Simulation summary

Formula; System; Theory; Remark; Areal density of Ga(film)–Cu(electrode) contacts [per nm²]; Closest Ga(film)···Cu(electrode) contact [Å]; Average Ga(film)–Cu(electrode) bond length [Å]; Areal density of Sc(film)–Cu(electrode) contacts [per nm²]; Closest Sc(film)···Cu(electrode) contact [Å]; Average Sc(film)–Cu(electrode) bond length [Å]
wurtzite Ga0.67Sc0.33N(0001) capacitor with short-circuited Cu(111) electrodes; 8 cation planes thick, ordered alloy with zigzag chains of the rarer cation, fcc Cu strained to fit the film, abrupt single-domain model, at the interface that the polarization points toward; r²SCAN+rVV10; not checked against measurements; 16.4; 2.47; 2.68; 16.4; 2.67; 3.14